{"compound": "aqueous [TiCl(OH)4]⁻", "system": "trigonal bipyramidal, singlet", "method": "ωB97M-V/SMD//B3LYP-D4 with no outer waters", "E(HOMO) [eV]": -9.763, "LUMO level (possibly a diffuse orbital) [eV]": 0.690, "continuum solvation energy [kJ mol⁻¹]": -249.0, "μ (center-of-mass origin) [D]": 1.43}
{"compound": "Au_2/m-HfO2(-111) (clean surface)", "system": "most favorable adsorption geometry found, cluster unreacted with the surface", "method": "r2SCAN+rVV10", "remark": "this method missed its lab check", "energy gain per atom on clustering of isolated adatoms (positive if clustering is favourable) [eV]": 1.05, "E_(N−1) + E_1 − E_N (adsorbed clusters and isolated adatom) [eV]": 2.10, "formation energy per atom relative to the bulk metal [eV]": 1.28, "cluster binding energy per atom with respect to atoms in vacuum (> 0 if bound) [eV]": 2.54}
{"compound": "monoclinic (P21/c) HfO2 with C on 6.25% of the cation sites", "system": "stress-free, one quasi-random Hf30C2O64 cell", "method": "HSE06 on r2SCAN+rVV10 geometries", "remark": "not checked against measurements", "ΔE_HOMO relative to the polar Pca2_1 phase, aligned at the anions [eV]": -0.05, "conduction-band-minimum shift from the polar Pca21 phase's value, anion-aligned [eV]": 0.08}
{"compound": "dissociative electron attachment to gas-phase BF(OH2) yielding F⁻ and B(OH2)", "method": "B2GP-PLYP-D3(BJ)//ωB97X-D3(BJ)", "remark": "not checked against measurements; the neutral has a lower form", "0 K thermochemical limit for the reaction [eV]": 4.23}
{"compound": "clean tungsten (110) versus OH-terminated amorphous SiO2 (4.1 OH/nm²)", "system": "initial uptake of isopropoxodimethylaluminium after the inhibitor (dimethylamino)trimethylsilane (100 Pa; a full layer wherever it stays), precursor gas at 10 Pa", "method": "transition-state theory on optB88-vdW//r2SCAN+rVV10 (no better than guessing on published processes)", "remark": "r2SCAN+rVV10 missed its lab check on sticking probabilities; first steps on ideal surfaces, not a film's selectivity; one patch of a glass that a learned potential made; the limits are for a further step that takes 1 s or no time; the reference surface relaxed to a lower form; the slab has a lower form; this approach missed its lab check on selectivity; uptake on SiO2 is rough; uptake on W(110) is rough", "lower bound on log10 of the ratio of uptake rates, W(110) to SiO2, at 150 °C": 1.6, "lower bound on log10 of the ratio of uptake rates, W(110) to SiO2, at 250 °C": 0.3, "upper limit of log10(R_W(110)/R_SiO2) for uptake at 150 °C": 6.2, "upper limit of log10(R_W(110)/R_SiO2) for uptake at 250 °C": 5.4}
{"compound": "H-terminated Si(001)-(2×1) except at the reaction site", "system": "reaction Br* + H* → HBr(g) (recombinative desorption) at the two atoms of one dimer (Si-Br and Si-H), periodic surface cell, 2.36 nm²", "method": "HSE06-D3(BJ)//r2SCAN+rVV10", "remark": "not checked against measurements", "energy of reaction to the separated products [eV]": 3.15, "energy change of reaction up to the adsorbed products [eV]": 2.74, "product desorption energy [eV]": 0.40}
{"compound": "clean Mo(110) surface", "system": "C atom (bonded to 3 H and N; one of 2 alike) of intact adsorbed SiMe3(NMe2), coverage 0.89 × 10¹⁴ cm⁻²", "method": "r2SCAN+rVV10", "remark": "at best metastable, as a reacted form is lower", "min. C-H bond distance [Å]": 1.09, "C-H bond length (max) [Å]": 1.11, "C–N bond length [Å]": 1.48, "vertical position with respect to the top non-H surface atom prior to adsorption [Å]": 2.9}
{"compound": "amorphous Si3N4 surface with 4.3 NH2 nm⁻² and 4.3 NH nm⁻²", "system": "MoO2Cl2 adsorbed on a full inhibitor layer of pinacolborane (bound by HBpin + H* → BC6H12O2* + H2; 1.7 per nm²), cell footprint 1.16 nm², gas pressure set to 10 Pa", "method": "transition-state theory on r2SCAN+rVV10", "remark": "not checked against measurements; one patch of a glass that a learned potential made; the slab has a lower form; with estimated vibrations", "log₁₀ of the equilibrium fractional surface coverage of the undissociated molecule at 400 °C, reactions excluded": -7.6}
{"compound": "removal of one neutral chlorine atom from GeCl4⁺ in vacuum to leave GeCl3⁺", "method": "ωB97M-V//ωB97X-D3(BJ)", "remark": "not checked against measurements", "ΔE_diss(0 K) [eV]": 0.92}
{"compound": "monoclinic (P21/c) ZrO2 with Sr on 3.12% of the cation sites and compensating vacancies on 1.56% of the O sites", "system": "clamped to the polar phase's (001) plane at +2% biaxial strain, in its own lowest orientation, one quasi-random Zr31SrO63 cell", "method": "HSE06 on r2SCAN+rVV10 geometries", "remark": "not checked against measurements", "calculated electronic band gap (counting any defect levels) [eV]": 5.22}
{"compound": "bare α-Al2O3(0001)", "system": "surface Al atom (bonded to 3 O, and to N of the adsorbate; 0.5 Å above the adsorbate-free surface's top heavy atom) beside the adsorbed product of the step Hf(NEtMe)4 → Hf(NEtMe)3* + NEtMe*, coverage 0.73 per nm²", "method": "HSE06 ΔSCF on r2SCAN+rVV10 geometries", "remark": "its lab check passed, but had no case like this; the product may have lower forms", "ΔBE(Al 2p3/2) vs. the substrate peak [eV]": -1.57}
{"compound": "SrAl2", "space_group": "Imma, No. 74", "system": "DFT-r2SCAN optimised structure, a_0 < c_0 < b_0", "method": "LAK", "mean Fermi velocity v_F [×10⁵ m/s]": 6.53}